crystal, system, method, remark, result
"Si₀.₅Ge₀.₅(100)-(2×1), with one F on each dimer atom", "etch step F2(g) → F (on a further Ge) + F (on a further Si), with the surface's Ge-Si parted (the first reaction of F2 near the Si-Ge back bond of (*Ge)SiF3; once the site has reacted with 2 F2), near the site: one Ge atom starts bonded to Si at 2.36, Ge at 2.43, Ge at 2.44, Ge at 2.45 Å, 1.22 nm² cell", RPBE//r2SCAN+rVV10, r2SCAN+rVV10 missed its lab check on barriers; another bond may react more easily; one random arrangement of the alloy; the saddle may be that of another motion, "forward activation barrier starting from the adsorbed reactant 0.19 eV; E_TS relative to the separated reactants 0.31 eV; reverse reaction barrier 6.68 eV; effective barrier, defined as the largest rise from any state to a later state 0.31 eV"
amorphous SiO₂ with 4.1 F/nm², "ligand transfer F* + HBr → Br* + HF, which hands Br to a top Si atom (originally bonded to 3 O and 1 F), in-plane supercell area: 1.45 nm2", rev-vdW-DF2//r2SCAN+rVV10, "r2SCAN+rVV10 missed its lab check on barriers; one patch of a glass that a learned potential made; the surface is metastable, as it has a lower form", "forward activation barrier starting from the adsorbed reactant 1.80 eV; E_TS relative to the separated reactants 1.53 eV; barrier for the reverse step, starting from the adsorbed products 1.07 eV; effective barrier including desorption, defined as the largest rise from any state to a later state 1.80 eV"
Ge(100)(2×1) with two H atoms per dimer (one on each Ge), "etch step (*Ge)2Ge(OH)2 + H2O(g) → (*Ge)Ge(OH)3 + *GeH (H2O breaking the Ge-Ge back bond; once the site has reacted with 1 H2O), lateral cell size: 1.28 nm²", HSE06-D3(BJ)//r2SCAN+rVV10, r2SCAN+rVV10 missed its lab check on barriers, "E(TS) − E(adsorbed reactants) 1.72 eV; E_TS (relative to separated reactants) 1.24 eV; E_a,rev 0.93 eV"
β-Si3N4(0001) with 6.0 NH2 and 6.0 NH per nm², "reaction Al-N-H* + AlMe3 → Al-N-AlMe2* + CH4 (next cycle's ligand exchange; following N-H* + AlMe3 → N-AlMe2* + CH4 and then N-AlMe2* + NH3 → N-AlMe(NH2)* + CH4 and then N-AlMe(NH2)* + NH3 → N-Al(NH2)2* + CH4; the grafted Al is bonded to one N and two NH2 of the surface), 1.50 nm² cell", HSE06-D3(BJ)//r2SCAN+rVV10, r2SCAN+rVV10 missed its lab check on barriers; other bonds change too, E(TS) − E(adsorbed reactants) 1.12 eV; energy of the transition state with respect to the infinitely separated reactants -0.71 eV; ΔE‡_rev (adsorbed products → TS) 1.87 eV
"Si(100)-(2×1), with one Cl on each dimer atom", "etch step (*Si)2(*SiCl)SiCl + ClF(g) → (*Si)2SiClF + *SiCl2 (ClF breaking the Si-Si dimer bond), 1.18 nm² cell", HSE06-D3(BJ)//r2SCAN+rVV10 with a ωB97M-V cluster correction, "r2SCAN+rVV10 missed its lab check on barriers; a lower path may exist; for an etchant aimed at that atom, though a free one may go elsewhere", E(TS) − E(adsorbed reactants) 0.65 eV; E_TS (relative to separated reactants) 0.54 eV; overall E_a (max. rise from any state to a later state) 0.65 eV
ZnF2(110) with one added ZnF2 unit, "ligand transfer F* + Hhfac → hfac* + HF, which hands hfac to the added Zn atom (originally bonded to 5 F), 1.65 nm² cell", ωB97M-V//r2SCAN+rVV10, r2SCAN+rVV10 missed its lab check on barriers, "forward activation barrier starting from the adsorbed reactant 0.66 eV; E_TS relative to the separated reactants -0.75 eV; barrier for the reverse step, starting from the adsorbed products 0.49 eV"
clean GaN(0001)-2×2 with Ga adatoms, "reaction NH2N(CH3)2(g) → NH2* + N(CH3)2* (dissociative adsorption; NH2 goes to the Ga rest atom and N(CH3)2 to the Ga adatom) at an adatom and the nearest rest atom (bare Ga and bare Ga), 1.05 nm² cell", rev-vdW-DF2//r2SCAN+rVV10, r2SCAN+rVV10 missed its lab check on barriers, "surface reaction barrier from the adsorbed reactant, E_act 0.81 eV; TS energy vs. separated reactants -0.56 eV; E_a,rev 2.59 eV"
"hydroxylated monoclinic HfO2(-111), with 2.3 terminal OH and 2.3 bridging OH per nm²", "reaction OH* + HCOOH → O2CH* + H2O (surface group's replacement), 1.31 nm² cell", r2SCAN+rVV10, not checked against measurements; no saddle was found, "forward energy barrier from the beginning of the minimum-energy path 0.00 eV; overall barrier for reaction and desorption, taken as the largest uphill energy difference from any earlier to any later state 1.05 eV"